Simulation summary

formula; space group; method; calculated max. energy gap near EF [eV]; calculated electronic gap between occupied and empty levels [eV]
Cs2TeCl4I2; I4/m; HSE; 2.370; 2.370